First-principles data

compound  case  method  remark  ionization potential [eV]
Ca1 H2 O2  two-dimensional crystal  LDA+U  -  5.15
ordered GaTe₀.₅Se₀.₂₅S₀.₂₅  two-dimensional crystal  LDA  doubtful  5.68